Computed values

CdIn$_{2}$GeBi$_{4}$ in No. 121 by TM => theoretical band gap 0.00 eV
TlAlPo$_{2}$ in No. 140 by DFT-PBEsol => lowest optical phonon at the zone centre (negative if imaginary) 24.35 cm⁻¹, onset of strong absorption (10 per μm) 1.411 eV, reflectance at 589 nm 49.81 %, refractive index at 589 nm 5.100, extinction coefficient at 589 nm 1.854, refractive index at 193 nm 0.876